| Crystal | Space group | Case | Functional | Remark | Surface energy relative to the bulk and H2 molecules [J/m²] |
|---|---|---|---|---|---|
| diamond-cubic Ge | Fd-3m | (111) surface, 19.7 Å film, hydrogen-capped | r²SCAN | doubtful: it includes the strain energy of another functional's geometry | 0.310 |